Within RPBE//r2SCAN+rVV10, the reaction Ru(acac)2(CO)2 → C12H13O6Ru* + H* (by C-H scission, with the H going to the surface's N; Ru(acac)2(CO)2 = bis(acetylacetonato)dicarbonylruthenium) on bare TiN(100) surface (1.78 nm² surface unit cell) (remark: r2SCAN+rVV10 missed its lab check on barriers; the adsorbed molecule has a nearly broken bond) is found to have a surface reaction barrier starting from the adsorbed state of 1.79 eV.